wurtzite cadmium telluride
functional: GGA-PBE
a-axis lattice constant: 4.675 angstrom
lattice constant c: 7.666 angstrom
ρ_calc: 5.493 g/cm³
mean nearest-neighbour (NN) spacing: 2.866 angstrom
observed: a = 4.57, c = 7.47 Å (wurtzite, 298 K), density = 5.9 g/cm³ (wurtzite, 300 K)

K2Na3Ag3Se4 (Cm), +1% biaxial strain in the (001) plane
functional: GGA-PBE
a-axis lattice constant: 17.81 angstrom
lattice parameter b: 4.685 angstrom
lattice constant c: 9.756 angstrom
ρ_calc: 3.710 g/cm³
mean nearest-neighbour (NN) spacing: 2.783 angstrom
d_min(Se–first shell): 2.482 angstrom

Ga2Al3As5 (R3m)
functional: GFN1-xTB (tight binding)
lowest zone-center optical phonon frequency (negative if imaginary): 34.69 cm-1

Zr5CN4 (R-3m), 4 GPa
functional: GGA-PBEsol
theoretical bandgap energy: 0.00 eV